Simulation summary

SiO2 in P6222, +2% biaxial strain in the (11-20) plane; r2SCAN meta-GGA (remark: doubtful); directional harmonic mean hole mass ⟨1/mh*⟩⁻¹ 2.633 mₑ; elastic strain energy 7.325 meV per atom
B2NP in Cmm2; GFN1-xTB (tight binding) (remark: doubtful); directional harmonic mean hole mass ⟨1/mh*⟩⁻¹ 0.494 mₑ
B3 AlAs, -1% biaxial strain in the (001) plane; WC; directional harmonic mean hole mass ⟨1/mh*⟩⁻¹ 0.233 mₑ; elastic strain energy 1.574 meV per atom; avg. in-plane stress (+ = tension) -1.109 GPa
3R-AgAlO2; DFT (PBE) (remark: doubtful); directional harmonic mean hole mass ⟨1/mh*⟩⁻¹ 1.070 mₑ